Computed values

Crystal, Symmetry, Case, Method, Remark, Result
ordered Hf₀.₅Zr₀.₅O₂, "Pc, #7", "V_O–V_O complex, O site with Hf×2, Zr×2 at ⟨d⟩ = 2.19 Å plus O site with Hf×2, Zr×2 at ⟨d⟩ = 2.19 Å, spin moment 0 μB at q = 0, 1 μB at q = -1, metastable configuration for q = 0", HSE06, one charge is never the lowest (negative U), transition level above valence band (0/-1) 4.96 eV; transition level below conduction band (0/-1) 0.66 eV
Si, -, "S_Si–N_Si complex, lowest-energy configuration for each charge state", r²SCAN, -, transition level above valence band (+1/0) 0.71 eV; pressure coefficient of the transition level's height above the valence band (+1/0) -10 meV/GPa; pressure coefficient of the transition level's depth below the conduction band (+1/0) -8 meV/GPa
AlN, -, "Sc_Al–Hf_Al complex, lowest-energy configuration for each charge state", HSE06, its two charges lie on unlike sites or axes; not checked against measurements, transition level above valence band (+1/0) 4.42 eV; pressure coefficient of the transition level's height above the valence band (+1/0) 12 meV/GPa; pressure coefficient of the transition level's depth below the conduction band (+1/0) 32 meV/GPa
baddeleyite-type HfO₂, -, "V_O–C_O complex, 4-fold Hf-coordinated O site (mean distance 2.20 Å) and 3-fold Hf-coordinated O site (mean distance 2.08 Å), total magnetic moment 0 μB for q = +2 and 1 μB for q = +1, metastable configuration for q = +2", r²SCAN, one charge is never the lowest (negative U); this method missed its lab check, transition level above valence band (+2/+1) 1.00 eV; transition level below conduction band (+2/+1) 3.58 eV